Calculated properties

[SCAN] WAg (space group Cmmm) (remark: doubtful: it includes the strain energy of another functional's geometry): formation energy per atom = 0.7 eV per atom
[AM05] MnFeCo3Pt3 (space group P4mm) (remark: doubtful: it includes the strain energy of another functional's geometry): formation energy per atom = -0.1 eV per atom
[DFT (PBE)] CdZnF4 (space group I41/amd): formation energy per atom = -2.1 eV per atom
[DFT (r2SCAN)] MgCl2, ultrathin sheet: formation energy per atom = -2.2 eV per atom
[MACE-MPA-0 (machine-learned potential)] RuFe2Ni (space group P4/mmm): formation energy per atom = 0.1 eV per atom
[DFT (PBE)] Mn3Co3Ga2 (space group R-3m) (remark: doubtful): formation energy per atom = -0.1 eV per atom
[DFT (PBE)] normal spinel Zn2SnO4: formation energy per atom = -1.4 eV per atom
[DFT (PBEsol)] Ni4TiGeO8 (space group F-43m) (remark: not the ground state): formation energy per atom = -1.4 eV per atom